First-principles data

Compound	Method	τ_rad [ns]
OV⁰ in 3C-SiC with cap Ge+Ge+Ge at (+0.3, +0.3, +1.2)% strain	ΔSCF r²SCAN with transition dipole from the orbitals	30.0
h-BN strained by (−1, −1)% with C substituting for B at (-1,0) and (1,1) and for N at (0,0) and (1,0)	r²SCAN ΔSCF energy and orbital transition dipole, with a fixed refractive index	9.36
NV⁻ in diamond at (−0.5, −0.5, +0.25)% strain	ΔSCF r²SCAN with transition dipole from the orbitals	18.6
neutral OV center in 3C-SiC under (+1.5, +1.5, −1)% strain	ΔSCF r²SCAN with transition dipole from the orbitals	37.7